Task: estimate the r2SCAN+rVV10 result for Ag2MgSnTe4 [I-42m].
Answer: rms vibrational amplitude of silver in the c direction at 298 K 0.206 Å, root-mean-square displacement of silver perpendicular to the c axis at 298 K 0.197 Å, rms vibrational amplitude of magnesium in the c direction at 298 K 0.167 Å, root-mean-square displacement of magnesium perpendicular to the c axis at 298 K 0.151 Å, rms vibrational amplitude of tin in the c direction at 298 K 0.128 Å and root-mean-square displacement of tin perpendicular to the c axis at 298 K 0.131 Å

Q: What does r²SCAN give for LaIrIn5 [P4/mmm]?
A: The one-dimensional r.m.s. amplitude of vibration of lanthanum atoms at 0 K is 0.034 Å, the one-dimensional r.m.s. amplitude of vibration of iridium atoms at 0 K is 0.032 Å and the one-dimensional r.m.s. amplitude of vibration of indium atoms at 0 K is 0.041 Å.

Q: What does r2SCAN+U give for Bi2MgMnO6 [R3]?
A: The mean Bi on-site force constant is 168 N/m, the mean Mg on-site force constant is 170 N/m, the mean Mn on-site force constant is 444 N/m and the mean O on-site force constant is 173 N/m.

Task: estimate the r²SCAN result for AgPd2(PO4)2 [Fddd] (300 K).
Answer: 50% thermal conductivity accumulation frequency at 100 nm grain size 66 cm-1 and 90% thermal conductivity accumulation frequency at 100 nm grain size 191 cm-1